Formula & Case & Functional & Remark & Stable charge q between the valence and conduction band edges of a-InGa3Zn2O8 [e] \\
\hline
Al on Ga's site near the interface of amorphous Al2O3 on amorphous InGa3Zn2O8 & 0.3 Å into the amorphous InGa3Zn2O8 from interface 1 & r²SCAN & one site in one model; shallow levels aren't counted & 0.00 \\